## a-InGaZnO (In:Ga:Zn = 10:1:1), In atom (bonded to 5 O; 3.54 Å from the defect) (the lower in shift of 2 such) at an O vacancy (charge 0; the missing O was bonded to 3 In and 1 Ga; nearest metals Ga at 1.7 Å, In at 1.9 Å, In at 2.4 Å, In at 2.9 Å and In at 3.5 Å)
DFT-r2SCAN results
remark: not checked against measurements; a learned potential made the glass; with the core hole its sign may differ
initial-state ΔBE(In 1s) vs. the In mean in the defect-free film: -0.10 eV
initial-state contribution to the In 1s binding energy shift, referenced to the same atom with no defect present: -0.03 eV

## amorphous In-Ga oxide (In:Ga = 3:1), In atom (bonded to 6 O; 3.28 Å from the defect) at interstitial H (charge +1; as a hydroxyl; nearest metals In at 2.6 Å, In at 2.6 Å, In at 2.6 Å, In at 2.8 Å and In at 3.2 Å)
DFT-r2SCAN results
remark: not checked against measurements; a learned potential made the glass; includes a lasting rearrangement of the glass; without the cell's charged background, about 0.2 eV higher per unit of positive charge; with the core hole its sign may differ
initial-state ΔBE(In 1s) vs. the In mean in the defect-free film: -0.65 eV
initial-state contribution to the In 1s binding energy shift, referenced to the same atom with no defect present: -0.06 eV

## amorphous InZnO_x (In/Zn = 2/1), In atom (bonded to 6 O; 2.67 Å from the defect) at two interstitial H from a split H2 (charge 0; as one H on metal and a hydroxyl; the metals nearest to either H are Zn at 1.6 Å, Zn at 1.7 Å, In at 2.6 Å, Zn at 2.6 Å and In at 2.6 Å)
DFT-r2SCAN results
remark: not checked against measurements; a learned potential made the glass; with the core hole its sign may differ
initial-state ΔBE(In 1s) vs. the In mean in the defect-free film: 0.10 eV
initial-state contribution to the In 1s binding energy shift, referenced to the same atom with no defect present: 0.29 eV

## a-InGaZnO (In:Ga:Zn = 2:3:1), In atom (bonded to 6 O; 3.12 Å from the defect) at an O vacancy holding two H (charge 0; as two H on metals; the missing O was bonded to 1 In and 2 Ga; nearest metals In at 1.9 Å, Ga at 2.0 Å, Ga at 2.5 Å, Ga at 3.2 Å and Ga at 3.6 Å)
DFT-r2SCAN results
remark: not checked against measurements; a learned potential made the glass; includes a lasting rearrangement of the glass; with the core hole its sign may differ
initial-state ΔBE(In 1s) vs. the In mean in the defect-free film: 0.08 eV
initial-state contribution to the In 1s binding energy shift, referenced to the same atom with no defect present: 0.34 eV

## a-InGaZnO (In:Ga:Zn = 2:1:2), In atom (bonded to 5 O; 3.87 Å from the defect) at interstitial H (charge +1; as a hydroxyl; nearest metals Ga at 2.4 Å, Zn at 2.4 Å, Ga at 2.9 Å, Zn at 3.0 Å and In at 3.3 Å)
DFT-r2SCAN results
remark: not checked against measurements; a learned potential made the glass; without the cell's charged background, about 0.2 eV higher per unit of positive charge; with the core hole its sign may differ
initial-state ΔBE(In 1s) vs. the In mean in the defect-free film: 0.48 eV
initial-state contribution to the In 1s binding energy shift, referenced to the same atom with no defect present: 0.02 eV

## amorphous In2O3, In atom (bonded to 5 O; to 6 O without the defect; 3.97 Å from the defect) at interstitial H (charge -1; as a hydroxyl; nearest metals In at 2.3 Å, In at 2.7 Å, In at 2.7 Å, In at 2.8 Å and In at 3.1 Å)
DFT-r2SCAN results
remark: not checked against measurements; a learned potential made the glass; it may ionize in a larger cell; metals trap two of the electrons, and in HSE06 such forms are almost never as stable as charge +1; includes a lasting rearrangement of the glass; without the cell's charged background, about 0.2 eV higher per unit of positive charge; with the core hole its sign may differ
initial-state ΔBE(In 1s) vs. the In mean in the defect-free film: 0.12 eV
initial-state contribution to the In 1s binding energy shift, referenced to the same atom with no defect present: -0.12 eV

## amorphous InGaO_x (In/Ga = 2/1), In atom (bonded to 6 O; 3.63 Å from the defect) at interstitial H (charge -1; as H on metal; nearest metals In at 1.9 Å, In at 1.9 Å, Ga at 2.6 Å, In at 3.2 Å and Ga at 3.3 Å)
DFT-r2SCAN results
remark: not checked against measurements; a learned potential made the glass; usually not the lowest form at this charge; includes a lasting rearrangement of the glass; without the cell's charged background, about 0.2 eV higher per unit of positive charge; with the core hole its sign may differ
initial-state ΔBE(In 1s) vs. the In mean in the defect-free film: 0.62 eV
initial-state contribution to the In 1s binding energy shift, referenced to the same atom with no defect present: 0.00 eV

## a-InGaZnO (In:Ga:Zn = 3:2:1), In atom (neighbours O at 2.10, 2.11, 2.22, 2.35, 2.40, 2.45 and 2.62 Å; nearest metal Ga at 3.13 Å), pristine, quenched model 4
DFT-r2SCAN results
remark: not checked against measurements; a learned potential made the glass
initial-state ΔBE(In 1s) vs. the In mean in the defect-free film: 0.26 eV